Relaxed structures from a DFT study of these cases:
- RuO4 adsorbed on a full inhibitor layer of 1-hexyne (bound by BuCCH → C6H9* + ½ H2; 5.6 per nm²) on bare TiN(100)
- the reaction [C6H9]* + RuO4 → [C6H9]O2RuO2* at a full inhibitor layer of 1-hexyne (bound by BuCCH → C6H9* + ½ H2; 5.6 per nm²) on bare TiN(100)
- the reaction RuO4 → RuO4* (between the inhibitors) at a full inhibitor layer of 1-hexyne (bound by BuCCH → C6H9* + ½ H2; 5.6 per nm²) on bare TiN(100)
- the reaction RuO4 → RuO3* + O* at a full inhibitor layer of 1-hexyne (bound by BuCCH → C6H9* + ½ H2; 5.6 per nm²) on bare TiN(100)
- RuO4 adsorbed on a full inhibitor layer of 1-hexyne (bound by BuCCH → C6H9* + ½ H2; 5.6 per nm²), less one molecule per cell, on bare TiN(100)
- the reaction [C6H9]* + RuO4 → [C6H9]O2RuO2* at a full inhibitor layer of 1-hexyne (bound by BuCCH → C6H9* + ½ H2; 5.6 per nm²), less one molecule per cell, on bare TiN(100)
- the reaction RuO4 → RuO3* + O* at a full inhibitor layer of 1-hexyne (bound by BuCCH → C6H9* + ½ H2; 5.6 per nm²), less one molecule per cell, on bare TiN(100)

They can include metastable forms and reference structures, such as a clean host or a free molecule. Learned potentials proposed many of the starting structures, and made any amorphous part.

A slab (C54H81N80O4RuTi80), relaxed in r2SCAN+rVV10 with the first 80 atoms held:
300
Lattice="13.3585 0 0 0 13.3585 0 0 0 27.5" pbc="T T F"
N 0 0 6
N 6.679 0 6
Ti 4.676 0.668 6
Ti 11.355 0.668 6
N 2.672 1.336 6
N 9.351 1.336 6
Ti 0.668 2.004 6
Ti 7.347 2.004 6
N 5.343 2.672 6
N 12.023 2.672 6
Ti 3.34 3.34 6
Ti 10.019 3.34 6
N 1.336 4.008 6
N 8.015 4.008 6
Ti 6.011 4.676 6
Ti 12.691 4.676 6
N 4.008 5.343 6
N 10.687 5.343 6
Ti 2.004 6.011 6
Ti 8.683 6.011 6
N 0 6.679 6
N 6.679 6.679 6
Ti 4.676 7.347 6
Ti 11.355 7.347 6
N 2.672 8.015 6
N 9.351 8.015 6
Ti 0.668 8.683 6
Ti 7.347 8.683 6
N 5.343 9.351 6
N 12.023 9.351 6
Ti 3.34 10.019 6
Ti 10.019 10.019 6
N 1.336 10.687 6
N 8.015 10.687 6
Ti 6.011 11.355 6
Ti 12.691 11.355 6
N 4.008 12.023 6
N 10.687 12.023 6
Ti 2.004 12.691 6
Ti 8.683 12.691 6
Ti 0 0 8.112
Ti 6.679 0 8.112
N 4.676 0.668 8.112
N 11.355 0.668 8.112
Ti 2.672 1.336 8.112
Ti 9.351 1.336 8.112
N 0.668 2.004 8.112
N 7.347 2.004 8.112
Ti 5.343 2.672 8.112
Ti 12.023 2.672 8.112
N 3.34 3.34 8.112
N 10.019 3.34 8.112
Ti 1.336 4.008 8.112
Ti 8.015 4.008 8.112
N 6.011 4.676 8.112
N 12.691 4.676 8.112
Ti 4.008 5.343 8.112
Ti 10.687 5.343 8.112
N 2.004 6.011 8.112
N 8.683 6.011 8.112
Ti 0 6.679 8.112
Ti 6.679 6.679 8.112
N 4.676 7.347 8.112
N 11.355 7.347 8.112
Ti 2.672 8.015 8.112
Ti 9.351 8.015 8.112
N 0.668 8.683 8.112
N 7.347 8.683 8.112
Ti 5.343 9.351 8.112
Ti 12.023 9.351 8.112
N 3.34 10.019 8.112
N 10.019 10.019 8.112
Ti 1.336 10.687 8.112
Ti 8.015 10.687 8.112
N 6.011 11.355 8.112
N 12.691 11.355 8.112
Ti 4.008 12.023 8.112
Ti 10.687 12.023 8.112
N 2.004 12.691 8.112
N 8.683 12.691 8.112
N 6.668 0.006 10.223
Ti 4.675 0.672 10.224
N 2.665 1.342 10.245
N 9.355 1.338 10.247
Ti 0.645 1.981 10.237
Ti 7.365 1.992 10.234
N 12.022 2.676 10.246
Ti 3.328 3.335 10.228
Ti 10.01 3.296 10.236
N 8.016 4.001 10.245
Ti 6.01 4.672 10.228
Ti 12.696 4.699 10.232
N 4.009 5.338 10.242
Ti 2.018 6.015 10.225
Ti 8.685 6.004 10.226
N -0.001 6.68 10.249
N 6.686 6.677 10.248
Ti 4.688 7.335 10.224
Ti 11.35 7.378 10.236
N 2.674 8.015 10.24
N 9.348 8.008 10.23
Ti 0.631 8.651 10.229
Ti 7.347 8.685 10.235
N 5.363 9.349 10.245
Ti 3.4 9.998 10.207
N 1.348 10.677 10.237
Ti 6.023 11.365 10.225
N 4.004 12.024 10.246
N 10.684 12.037 10.185
Ti 1.989 12.728 10.21
N 5.348 2.672 10.256
N 1.332 4.002 10.255
N 10.686 5.34 10.259
N 12.022 9.364 10.26
Ti 10.044 10.034 10.305
N 8.033 10.703 10.276
Ti 12.624 11.386 10.293
Ti 8.725 12.727 10.316
N 13.345 13.356 10.268
Ti 11.341 0.652 10.417
Ti 10.69 5.356 12.25
Ti 2.704 8.002 12.239
Ti 1.382 10.649 12.197
N 12.854 11.275 12.24
Ti 4.002 12.022 12.242
N 8.495 12.724 12.244
N 4.666 0.673 12.27
N 11.385 0.805 12.326
N 0.69 2.001 12.321
N 7.326 1.996 12.338
Ti 5.326 2.688 12.256
N 3.33 3.331 12.315
N 10.013 3.372 12.323
Ti 1.355 4.027 12.255
N 6.002 4.678 12.301
N 12.696 4.704 12.268
N 2.018 6.018 12.312
N 8.682 5.993 12.288
Ti 6.669 6.671 12.255
N 4.685 7.33 12.303
N 11.347 7.35 12.335
N 0.705 8.677 12.329
N 7.341 8.69 12.31
N 9.954 9.867 12.282
N 3.355 10.021 12.317
Ti 8.077 10.72 12.272
N 5.998 11.339 12.298
N 2.013 12.669 12.285
Ti 11.982 9.393 12.403
Ti 2.673 1.339 12.504
Ti 12.035 2.731 12.523
Ti 8.012 4.031 12.512
Ti 4.012 5.349 12.511
Ti 0.016 6.688 12.512
Ti 5.361 9.373 12.498
Ti 6.621 13.357 12.546
Ti 9.332 7.99 12.552
Ti 0.01 13.294 12.562
Ti 9.292 1.3 12.713
O 10.682 12.064 13.975
Ru 11.469 0.574 14.349
O 9.558 1.258 14.41
O 13.33 12.922 14.372
C 2.91 1.01 14.527
C 12.179 2.732 14.549
C 7.885 4.052 14.543
C 13.335 6.348 14.541
C 5.102 9.198 14.542
C 4.005 5.137 14.55
C 9.028 7.835 14.569
C 12.194 9.421 14.594
C 6.571 13.078 14.568
Ti 11.988 11.641 15.027
C 6.974 12.317 15.446
C 3.206 0.341 15.515
C 12.555 2.123 15.579
C 4.025 4.55 15.629
C 8.47 7.622 15.641
C 4.663 8.732 15.59
C 7.811 3.767 15.734
C 13.043 5.958 15.667
C 12.423 9.338 15.804
H 8.127 10.653 15.887
O 11.54 12.837 16.231
H 4.138 12.017 16.3
C 7.546 11.419 16.424
H 0.465 0.837 16.588
H 4.824 2.995 16.729
H 3.148 7.785 16.674
C 3.541 12.869 16.656
C 13.351 1.811 16.759
H 0.805 2.55 16.795
H 7.179 6.496 16.816
C 4.186 8.115 16.812
H 9.321 1.838 16.89
C 4.079 3.789 16.859
H 12.16 4.575 16.948
C 7.799 7.4 16.901
H 6.749 10.866 16.939
H 9.178 12.746 16.891
H 3.124 3.264 16.998
C 12.645 5.557 17.001
H 4.759 7.194 16.974
C 7.813 3.347 17.117
H 7.105 8.233 17.074
H 2.618 12.449 17.083
H 0.09 8.249 17.22
C 12.73 9.077 17.201
H 5.217 0.682 17.319
H 7.007 2.615 17.271
H 9.955 3.408 17.332
H 11.872 6.251 17.359
C 8.461 12.122 17.434
C 9.143 2.701 17.536
H 0.855 10.624 17.465
H 9.822 10.486 17.63
H 11.823 8.721 17.705
C 4.319 0.237 17.761
H 7.583 4.201 17.769
H 1.106 4.682 17.771
H 1.038 6.421 17.938
H 12.587 11.113 17.924
H 11.843 0.997 18.029
H 5.34 5.155 17.951
C 0.433 5.51 18.021
H 9.359 6.37 17.984
H 3.61 9.861 17.951
C 13.298 10.279 17.964
H 3.708 1.058 18.149
C 12.596 1.786 18.085
C 4.408 4.602 18.115
C 8.746 7.272 18.1
H 9.434 8.124 18.099
C 4.287 9.005 18.055
H 5.298 9.424 18.12
H 7.861 12.787 18.066
H 12.06 2.73 18.23
H 3.627 5.351 18.28
C 9.219 11.121 18.294
H 5.37 11.878 18.504
H 8.511 10.449 18.798
H 10.834 12.449 18.806
C 4.712 12.661 18.896
C 9.147 2.301 19.007
H 0.727 0.611 19.084
H 9.993 1.635 19.193
H 8.248 1.712 19.224
H 5.334 2.972 19.163
H 2.986 7.78 19.247
C 0.183 1.548 19.253
H 0.942 2.34 19.272
C 4.551 3.716 19.345
C 3.979 8.237 19.332
C 10.118 11.8 19.316
H 3.819 12.144 19.269
C 13.279 5.364 19.448
H 7.34 6.346 19.434
C 7.99 7.23 19.419
H 4.685 7.404 19.423
H 1.005 9.143 19.447
C 0.243 9.93 19.415
H 3.624 3.146 19.487
H 12.651 4.47 19.515
H 7.32 8.097 19.475
H 6.293 0.548 19.701
H 12.625 6.214 19.679
H 10.125 4.081 19.755
H 1.591 11.592 19.763
H 8.367 4.155 19.857
H 12.702 9.504 19.875
H 10.675 11.076 19.916
C 5.398 0.024 20.047
C 9.227 3.488 19.959
H 9.532 12.419 20.002
C 0.702 11.141 20.214
H 13.281 11.906 20.237
H 1.702 4.437 20.264
H 4.735 0.769 20.495
H 5.811 5.047 20.507
C 1.042 5.283 20.473
H 1.655 6.188 20.455
H 3.328 9.928 20.525
H 12.07 0.697 20.598
C 12.818 1.494 20.591
C 4.87 4.499 20.611
H 9.589 6.358 20.597
C 8.916 7.218 20.627
H 9.531 8.122 20.648
C 4.048 9.109 20.577
H 5.042 9.553 20.685
H 12.294 2.433 20.791
H 4.088 5.23 20.83
H 5.703 12.688 20.832
H 9.269 3.168 21.002
H 0.947 10.877 21.244
H 0.15 1.314 21.418
H 4.966 3.84 21.476
H 0.656 5.161 21.486
H 3.839 8.536 21.482
H 8.358 7.172 21.564

A slab (C54H81N80O4RuTi80), relaxed in r2SCAN+rVV10 with the first 80 atoms held:
300
Lattice="13.3585 0 0 0 13.3585 0 0 0 27.5" pbc="T T F"
N 0 0 6
N 6.679 0 6
Ti 4.676 0.668 6
Ti 11.355 0.668 6
N 2.672 1.336 6
N 9.351 1.336 6
Ti 0.668 2.004 6
Ti 7.347 2.004 6
N 5.343 2.672 6
N 12.023 2.672 6
Ti 3.34 3.34 6
Ti 10.019 3.34 6
N 1.336 4.008 6
N 8.015 4.008 6
Ti 6.011 4.676 6
Ti 12.691 4.676 6
N 4.008 5.343 6
N 10.687 5.343 6
Ti 2.004 6.011 6
Ti 8.683 6.011 6
N 0 6.679 6
N 6.679 6.679 6
Ti 4.676 7.347 6
Ti 11.355 7.347 6
N 2.672 8.015 6
N 9.351 8.015 6
Ti 0.668 8.683 6
Ti 7.347 8.683 6
N 5.343 9.351 6
N 12.023 9.351 6
Ti 3.34 10.019 6
Ti 10.019 10.019 6
N 1.336 10.687 6
N 8.015 10.687 6
Ti 6.011 11.355 6
Ti 12.691 11.355 6
N 4.008 12.023 6
N 10.687 12.023 6
Ti 2.004 12.691 6
Ti 8.683 12.691 6
Ti 0 0 8.112
Ti 6.679 0 8.112
N 4.676 0.668 8.112
N 11.355 0.668 8.112
Ti 2.672 1.336 8.112
Ti 9.351 1.336 8.112
N 0.668 2.004 8.112
N 7.347 2.004 8.112
Ti 5.343 2.672 8.112
Ti 12.023 2.672 8.112
N 3.34 3.34 8.112
N 10.019 3.34 8.112
Ti 1.336 4.008 8.112
Ti 8.015 4.008 8.112
N 6.011 4.676 8.112
N 12.691 4.676 8.112
Ti 4.008 5.343 8.112
Ti 10.687 5.343 8.112
N 2.004 6.011 8.112
N 8.683 6.011 8.112
Ti 0 6.679 8.112
Ti 6.679 6.679 8.112
N 4.676 7.347 8.112
N 11.355 7.347 8.112
Ti 2.672 8.015 8.112
Ti 9.351 8.015 8.112
N 0.668 8.683 8.112
N 7.347 8.683 8.112
Ti 5.343 9.351 8.112
Ti 12.023 9.351 8.112
N 3.34 10.019 8.112
N 10.019 10.019 8.112
Ti 1.336 10.687 8.112
Ti 8.015 10.687 8.112
N 6.011 11.355 8.112
N 12.691 11.355 8.112
Ti 4.008 12.023 8.112
Ti 10.687 12.023 8.112
N 2.004 12.691 8.112
N 8.683 12.691 8.112
N 6.683 0.002 10.243
Ti 4.678 0.663 10.233
Ti 7.349 2.009 10.23
Ti 3.33 3.331 10.24
Ti 10.027 3.34 10.248
Ti 6.013 4.676 10.231
Ti 12.696 4.681 10.246
N 4.006 5.34 10.244
Ti 2.009 6.015 10.23
Ti 4.682 7.341 10.235
Ti 11.345 7.356 10.24
N 2.674 8.018 10.244
Ti 0.65 8.656 10.226
Ti 3.385 10.009 10.219
N 1.354 10.677 10.236
N 8.011 10.688 10.242
Ti 6.045 11.352 10.237
Ti 12.662 11.397 10.163
N 10.678 12.027 10.197
Ti 1.976 12.729 10.229
N 0.002 0.005 10.255
Ti 11.382 0.639 10.267
N 2.668 1.337 10.254
N 9.357 1.329 10.271
Ti 0.648 1.974 10.255
N 5.341 2.672 10.25
N 12.021 2.662 10.262
N 1.332 4.001 10.262
N 8.021 4.012 10.253
N 10.691 5.344 10.258
Ti 8.69 6.016 10.25
N 6.689 6.688 10.263
N 13.354 6.678 10.251
N 9.35 8.018 10.259
Ti 7.357 8.713 10.256
N 5.355 9.35 10.251
N 12.015 9.358 10.258
Ti 9.993 10.038 10.251
N 4.009 12.023 10.261
Ti 8.688 12.658 10.253
N 12.758 11.349 12.071
Ti 2.671 8.005 12.248
N 9.994 10.018 12.217
Ti 1.374 10.667 12.227
N 11.359 0.627 12.322
N 4.682 0.664 12.289
Ti 9.323 1.358 12.272
N 0.675 1.986 12.337
N 7.352 2.02 12.312
Ti 5.34 2.673 12.257
N 3.328 3.324 12.316
Ti 1.343 4.043 12.267
N 12.694 4.65 12.317
N 5.997 4.684 12.308
Ti 10.702 5.327 12.268
N 1.992 6.022 12.311
Ti 6.685 6.675 12.267
N 4.674 7.33 12.315
N 11.358 7.38 12.304
N 7.352 8.672 12.328
Ti 12.016 9.423 12.314
N 3.333 10.024 12.34
N 6.01 11.361 12.347
Ti 4.009 12.033 12.256
N 1.977 12.657 12.337
N 8.661 12.712 12.26
N 10.023 3.335 12.351
N 8.704 6.041 12.363
N 0.663 8.707 12.375
Ti 6.666 0.023 12.507
Ti 2.622 1.333 12.49
Ti 12.063 2.648 12.507
Ti 8.024 4.012 12.512
Ti 4.02 5.346 12.497
Ti 0.002 6.725 12.505
Ti 5.313 9.35 12.492
Ti 9.397 8.024 12.573
Ti 7.997 10.683 12.705
Ti 13.304 13.124 12.673
Ti 10.637 12.106 12.917
O 11.746 10.648 14.065
O 8.208 10.642 14.45
C 12.666 11.742 14.429
C 6.852 0.173 14.534
C 2.835 1.033 14.526
C 3.791 5.217 14.527
C 13.114 6.518 14.533
C 5.258 9.219 14.538
O 10.11 12.559 14.513
C 12.056 2.426 14.556
C 7.799 4.126 14.551
C 9.737 8.401 14.66
Ru 10.028 10.616 15.082
C 3.332 0.541 15.537
C 12.546 6.09 15.535
C 7.377 0.125 15.643
C 7.268 4.334 15.638
C 3.366 4.933 15.643
C 11.925 2.147 15.744
C 5.327 9.001 15.742
C 12.498 11.805 15.828
C 9.815 8.656 15.902
H 0.8 13.078 16.261
O 11.493 11.212 16.387
H 4.973 13.005 16.416
H 11.885 4.422 16.542
H 10.761 5.752 16.543
C 11.827 5.511 16.649
H 5.785 5.304 16.707
H 1.824 10.954 16.652
H 9.033 12.938 16.743
C 3.976 13.357 16.714
C 0.162 12.345 16.763
H 1.901 4.175 16.917
C 6.602 4.595 16.896
C 8.022 13.329 16.927
C 2.904 4.619 16.976
H 3.43 12.476 17.07
C 11.743 1.853 17.15
H 8.695 1.998 17.218
H 6.121 3.672 17.247
C 5.494 8.768 17.159
H 11.419 0.809 17.252
H 6.078 7.847 17.303
C 9.669 8.336 17.336
C 1.009 11.194 17.343
H 3.55 3.844 17.406
H 7.152 10.125 17.393
H 0.394 10.291 17.419
H 4.706 1.862 17.479
H 10.909 2.454 17.538
H 9.965 7.296 17.505
H 7.495 12.556 17.503
H 0.488 1.593 17.574
H 7.993 6.057 17.64
H 2.123 6.542 17.561
H 8.597 8.384 17.574
H 4.52 8.582 17.63
H 13.002 12.828 17.593
C 4.115 1.017 17.849
C 8.12 1.247 17.771
H 5.599 10.833 17.778
H 7.119 1.671 17.909
C 2.88 5.833 17.914
H 3.842 6.352 17.852
C 6.196 9.921 17.889
C 12.986 2.1 18.02
H 13.228 3.168 18.009
C 7.519 5.137 17.995
C 12.324 5.913 18.041
H 11.49 9.259 18.008
H 3.128 1.421 18.105
H 0.012 5.609 18.144
H 12.311 7.004 18.146
H 8.329 4.422 18.174
H 10.093 10.28 18.165
C 10.434 9.249 18.292
H 3.438 10.49 18.579
C 1.552 11.539 18.724
H 2.011 12.534 18.699
H 5.753 0.018 18.8
H 11.4 4.194 18.928
H 9.729 0.494 18.982
C 4.777 0.427 19.084
C 8.747 0.96 19.129
C 11.487 5.266 19.137
H 10.465 5.658 19.093
H 5.988 6.158 19.108
H 2.126 9.512 19.231
C 2.558 10.516 19.227
C 6.765 5.405 19.29
H 12.463 0.58 19.449
H 1.719 4.792 19.391
C 2.612 5.427 19.356
H 6.996 8.68 19.445
C 6.41 9.603 19.362
H 0.711 11.617 19.422
H 4.188 12.935 19.447
C 12.78 1.63 19.455
H 9.53 2.945 19.528
H 6.233 4.495 19.594
H 8.054 10.988 19.644
H 8.137 0.213 19.651
H 3.44 4.801 19.711
C 10.296 8.838 19.749
H 5.545 2.3 19.845
H 5.442 9.385 19.829
H 1.491 1.178 19.903
H 11.952 2.189 19.908
H 10.577 7.786 19.864
C 8.889 2.197 20.002
H 1.561 7.215 19.972
H 8.231 6.764 20.128
H 9.247 8.907 20.055
C 7.104 10.727 20.117
H 6.484 11.627 20.129
C 4.951 1.451 20.195
H 7.917 2.665 20.178
H 3.303 7.277 20.249
H 2.896 10.739 20.242
C 0.673 1.777 20.31
H 1.011 2.815 20.341
C 2.427 6.622 20.278
C 7.678 5.867 20.417
H 12.212 9.612 20.398
H 3.984 1.841 20.525
C 12.063 5.46 20.532
H 13.045 4.986 20.616
H 10.881 10.755 20.573
H 8.412 5.098 20.666
C 11.155 9.7 20.664
H 12.193 6.52 20.767
H 9.325 1.957 20.975
H 5.457 1.028 21.065
H 7.312 10.451 21.153
H 0.5 1.45 21.337
H 11.417 5.025 21.297
H 7.114 6.101 21.323
H 2.272 6.317 21.314
H 11.047 9.415 21.712
